Simulation summary

Li2CaCu3 (space group P6/mmm, hexagonal), (10-10) face
functional: DFT (r2SCAN)
surface energy: 0.67 J m-2

Ba3CaTb8Pd4O20 (space group I4/m)
functional: DFT (r2SCAN)
remark: 4f moments left out
net magnetic moment μ: 0.00 μ_B/atom

KNaLu2O4 (space group R-3m, rhombohedral)
functional: hybrid DFT (HSE06)
calculated band-gap energy: 5.50 eV

1T-PtS2 (space group P-3m1, trigonal)
functional: r²SCAN+D4
calculated band-gap energy: 0.87 eV
observed: band gap = 0.95 eV

La2CeO4S (space group R-3m, rhombohedral)
functional: PBEsol, at 300 K with vibrations
atomic volume at 300 K with phonon contributions (PBEsol): 17.06 Å3/atom

Ba3PdO (space group R-3c, rhombohedral), (10-14) face
functional: r²SCAN+rVV10
surface energy: 0.48 J m-2

NiPd2As2 (space group Ibam, orthorhombic), spin-restricted
functional: DFT (r2SCAN)
formation energy from the elements: -0.38 eV/atom

Cu2MgGeO4 (space group C2/c, monoclinic)
functional: DFT (r2SCAN)
formation energy from the elements: -1.65 eV/atom

Rh2PbSi (space group Pmmn, orthorhombic)
functional: DFT (r2SCAN)
net magnetic moment μ: 0.00 μ_B/atom

Sr2ScSn2 (space group Cmcm, orthorhombic)
functional: DFT (r2SCAN)
formation energy from the elements: -0.73 eV/atom

CaScAu2 (space group Fm-3m, cubic)
functional: r²SCAN+rVV10
formation energy from the elements: -0.75 eV/atom

Ru: the Ru(0001) surface with 1 C, 1 Ru and 3 H added, structure 17a3e7
functional: DFT (r2SCAN)
energy relative to the initial configuration: -0.74 eV